## a-InGaZnO4 obtained at a quenching rate of 270 K ps⁻¹, O atom (bonded to 2 Ga and 1 Zn; 3.62 Å from the defect) at an O vacancy holding one H (charge -1; as H on metal; the missing O was bonded to 1 In and 3 Zn; nearest metals In at 1.6 Å, In at 1.8 Å, Zn at 2.0 Å, Zn at 3.6 Å and In at 3.9 Å)
HSE06 on r²SCAN geometries results
remark: such values missed their lab check; a learned potential made the glass; metals trap two of the electrons, and in HSE06 such forms are almost never as stable as charge +1; includes a lasting rearrangement of the glass
electric quadrupole coupling constant C_Q of the O-17 nucleus: 3.81 MHz